Calculated properties

With r2SCAN+rVV10, we obtain for Th2H2TeS2 [R-3m] a hole mass (in the ab plane) of 1.0 m_e and a hole mass (along c) of 1.7 m_e.
With r2SCAN+rVV10, we obtain for ordered NaMg0.5Zn0.5Bi [Ibam] a hole mass (along a) of 0.22 m_e, a hole mass (along c) of 0.22 m_e and a hole mass (along b) of 1.2 m_e.
With r2SCAN meta-GGA, we obtain for KPuO2(CO3) [P63/mmc] a hole mass (in the ab plane) of 28 m_e.
Calculations on Ba3Se4I2 [C2/c] with r2SCAN+rVV10 yield a hole mass (at 15° from the normal to the ab plane) of 0.56 m_e, a hole mass (at 15° from a) of 2.3 m_e and a hole mass (along b) of 3.6 m_e.
Calculations on LaV(PO4)2 [C2/m] with r2SCAN+U yield a hole mass (along b) of 4.2 m_e and a hole mass (at 8° from a) of 11 m_e.
Calculations on SrPdP2O7 [Imma] with r2SCAN meta-GGA yield a hole mass (along a) of 0.33 m_e.
Calculations on CsIrNbO6 [Imma] with r2SCAN meta-GGA yield a hole mass (along c) of 5.2 m_e, a hole mass (along b) of 5.9 m_e and a hole mass (along a) of 7.5 m_e.
Calculations on RbAgGa2Br8 [P-3] with r2SCAN+rVV10 yield a hole mass (in the ab plane) of 3.9 m_e and a hole mass (along c) of 4.0 m_e.
With r2SCAN+rVV10, we obtain for LiTl2AsBr6 [R-3] a hole mass (in the ab plane) of 1.9 m_e and a hole mass (along c) of 2.7 m_e.
Calculations on Cs2Pb2ICl5 [Amm2] with r2SCAN+rVV10 yield a hole mass (along b) of 0.20 m_e, a hole mass (along a) of 0.28 m_e and a hole mass (along c) of 0.40 m_e.
With r2SCAN+U, we obtain for K2Mn(SeO4)2·2H2O [P-1] a hole mass (along [111]) of 17 m_e.
Calculations on K2NaPdF6 [I4/mmm] with r2SCAN meta-GGA yield a hole mass (in the ab plane) of 33 m_e and a hole mass (along c) of 6.0 m_e.
With r2SCAN meta-GGA, we obtain for Tm2O2S [P-3m1] a hole mass (in the ab plane) of 0.72 m_e and a hole mass (along c) of 6.3 m_e.
Calculations on K4La3InO8 [R-3m] with r2SCAN meta-GGA yield a hole mass (in the ab plane) of 1.7 m_e and a hole mass (along c) of 5.3 m_e.
With r2SCAN meta-GGA, we obtain for Be2V2O7 [C2/c] a hole mass (at 7° from c) of 2.2 m_e, a hole mass (at 7° from the normal to the bc plane) of 4.1 m_e and a hole mass (along b) of 4.2 m_e.
Calculations on K4UO2(PO4)2 [P42/nmc] with r2SCAN meta-GGA yield a hole mass (in the ab plane) of 11 m_e.
Calculations on YbH2 [Pnma] with r2SCAN meta-GGA yield a hole mass (along c) of 25 m_e, a hole mass (along a) of 29 m_e and a hole mass (along b) of 43 m_e.
Calculations on BiCrF6 [R-3] with r2SCAN+U yield a hole mass (in the ab plane) of 3.9 m_e and a hole mass (along c) of 3.0 m_e.
With r2SCAN+rVV10, we obtain for Tl3PmSm2S6 [C2/m] a hole mass (normal to the ab plane) of 0.22 m_e, a hole mass (along b) of 0.52 m_e and a hole mass (along a) of 0.52 m_e.
With r2SCAN+U+rVV10, we obtain for FeBr2 [Ibam] a hole mass (along c) of 3.0 m_e, a hole mass (along a) of 5.4 m_e and a hole mass (along b) of 32 m_e.
Calculations on CdSiAsP [Cc] with r2SCAN meta-GGA yield a hole mass (at 20° from the normal to the bc plane) of 0.17 m_e, a hole mass (along b) of 0.53 m_e and a hole mass (at 20° from c) of 0.75 m_e.
With r2SCAN meta-GGA, we obtain for Sr2Ti7O16 [R-3] a hole mass (in the ab plane) of 2.8 m_e and a hole mass (along c) of 5.2 m_e.
Calculations on C6H7N2NaO6 [P-1] with r2SCAN+rVV10 yield a hole mass (at 16° from [1−11]) of 8.5 m_e, a hole mass (at 22° from the normal to the bc plane) of 27 m_e and a hole mass (at 10° from [011]) of 32 m_e.
Calculations on Bi8Ti4O21 [C2] with r2SCAN meta-GGA yield a hole mass (along c) of 2.8 m_e and a hole mass (along b) of 4.6 m_e.
Calculations on CrVO5 [Pnma] with r2SCAN+U yield a hole mass (along b) of 18 m_e, a hole mass (along a) of 32 m_e and a hole mass (along c) of 35 m_e.
Calculations on RbBiCuBr6 [P1] with r2SCAN+rVV10 yield a hole mass (at 9° from [011]) of 5.8 m_e, a hole mass (at 16° from [101]) of 12 m_e and a hole mass (at 10° from [11−1]) of 34 m_e.
With r2SCAN+rVV10, we obtain for C11H10N4O3 [P-1] a hole mass (at 12° from [110]) of 4.0 m_e and a hole mass (at 2° from [1−1−1]) of 9.4 m_e.
With r2SCAN meta-GGA, we obtain for Cs2Li3AlO4 [Ibam] a hole mass (along b) of 2.3 m_e, a hole mass (along a) of 5.3 m_e and a hole mass (along c) of 28 m_e.
With r2SCAN+rVV10, we obtain for RbKSiSeS2 [C2/m] a hole mass (at 3° from the normal to the ab plane) of 1.4 m_e, a hole mass (along b) of 1.5 m_e and a hole mass (at 3° from a) of 4.0 m_e.
Calculations on LaGeO3Cl [C2/m] with r2SCAN meta-GGA yield a hole mass (along b) of 2.2 m_e and a hole mass (along a) of 2.5 m_e.
With r2SCAN meta-GGA, we obtain for Ba3Pb2(BO3)3Br [C222_1] a hole mass (along c) of 1.1 m_e, a hole mass (along a) of 1.1 m_e and a hole mass (along b) of 2.2 m_e.
Calculations on AgPt(SO4)2 [C2/m] with r2SCAN meta-GGA yield a hole mass (at 14° from [101]) of 1.7 m_e, a hole mass (along b) of 2.9 m_e and a hole mass (at 22° from [10−1]) of 3.4 m_e.